DFT results

formula & system & method & electron affinity [eV] \\
\hline
GeSe2 & sheet, +0.8% biaxial strain in its plane & DFT-HSE06 & 5.59 \\
MgNiCl4 & sheet & DFT-PBE & 5.44 \\